When an O atom (neighbours In at 2.11 Å (which has 5 O), In at 2.11 Å (5 O), In at 2.12 Å (5 O); 2.59 Å from the defect) at an O vacancy (charge +2; the missing O was bonded to 4 In; nearest metals In at 2.3 Å, In at 2.5 Å, In at 2.6 Å, Zn at 3.2 Å and In at 3.4 Å) in amorphous 4:2:3 indium-gallium-zinc oxide (1 eV broadening, energy scale calibrated to ZnO's measured peak) is calculated with r²SCAN with half a core hole (remark: such values missed their lab check; a learned potential made the glass), the O K-edge onset energy (σ = 0.25 Mb) is 531.09 eV, the intensity-weighted mean energy of the O K-edge absorption (528–548 eV) is 538.27 eV, the O K-edge XAS peak position (1st of 3 peaks) is 532.6 eV, the absorption peak position E_peak at the O K edge (peak 2 of 3) is 537.3 eV and the O K-edge XANES peak position (peak 3 of 3) is 539.4 eV.

When the reaction Se-Se + H2O → Se-OH + H-Se of one molecule with one Se-Se bond in amorphous As2Se3 (at one 2.36 Å bond picked for a low product, with the attacked Se bonded to 1 Se and 1 As, and the leaving Se to 1 Se and 1 As at an angle of 108° to the bond) is calculated with r²SCAN on r²SCAN+rVV10 geometries (remark: the same calculation in r2SCAN+rVV10 missed its lab check on reaction energies; a learned potential made the glass), the reaction energy ΔE referenced to the isolated molecule and the bare glass, negative if favorable is 1.10 eV.